DFT results

DFT (PBEsol) gives In4PO4I (space group #12) (+2% [100] uniaxial strain) a density of states within about 0.2 eV of the Fermi energy of 0.337 states/eV per atom, an energy relative to the unstrained structure of 1.468 meV/atom and a tension-positive uniaxial stress of 1.236 GPa.
DFT-LDA predicts that B3SbN2As2 (space group #156) (using the B3AlN2As2 cell parameters) has a density of states within about 0.2 eV of the Fermi energy of 0.188 states/eV per atom.
DFT-LDA predicts that InVTe3 (space group #156) (under biaxial strain of +2% in the (0001) plane, other dimensions fixed) has a density of states within about 0.2 eV of the Fermi energy of 0.665 states/eV per atom, a spin polarization near the Fermi level of 94.90 % and a max. atomic spin moment ms of 2.525 μB.
r2SCAN meta-GGA predicts that CdMn3Te4 (space group P-3m1) (+3% uniaxial strain along [11-20]) (remark: not the ground state) has a density of states within about 0.2 eV of the Fermi energy of 0.422 states/eV per atom, a spin polarization near the Fermi level of 18.18 % and a max. atomic spin moment ms of 4.341 μB.
DFT (PBE) gives RuCuNi (space group #156) a density of states within about 0.2 eV of the Fermi energy of 1.214 states/eV per atom, a mean Fermi speed of 2.938 10⁵ m/s, a direction-averaged ωp of 5.876 eV, a basal-plane Drude plasma energy ħω_p of 6.269 eV, an ωp ∥ c of 4.996 eV and a bulk resistivity × MFP, directional mean of 6.290 10⁻¹⁶ Ω m².
DFT (PBEsol) predicts that Fe3Ni3Si2 (space group #47) ((100) in-plane biaxial strain of -1%) has a density of states within about 0.2 eV of the Fermi energy of 0.676 states/eV per atom, a spin polarization near the Fermi level of -58.47 % and a max. atomic spin moment ms of 2.058 μB.
r²SCAN+D3(BJ) predicts that Ga3AlN3P (space group #156) (under biaxial strain of +1.5% in the (0001) plane, other dimensions fixed) has a density of states within about 0.2 eV of the Fermi energy of 0.055 states/eV per atom.
DFT-LDA predicts that PbHgO2 (space group #51) (using the PbCdO2 cell parameters) has a density of states within about 0.2 eV of the Fermi energy of 0.214 states/eV per atom.
revPBE gives rock-salt ZnTe (space group Fm-3m) a density of states within about 0.2 eV of the Fermi energy of 0.470 states/eV per atom and a mean Fermi speed of 5.601 10⁵ m/s.
DFT (PBEsol) gives PbSn (space group #119) a density of states within about 0.2 eV of the Fermi energy of 0.586 states/eV per atom and a mean Fermi speed of 11.53 10⁵ m/s.
BLYP gives B2 YMg (space group Pm-3m) a density of states within about 0.2 eV of the Fermi energy of 1.296 states/eV per atom and a mean Fermi speed of 2.776 10⁵ m/s.
DFT-LDA predicts that moncheite (PtTe2) has a density of states within about 0.2 eV of the Fermi energy of 0.413 states/eV per atom.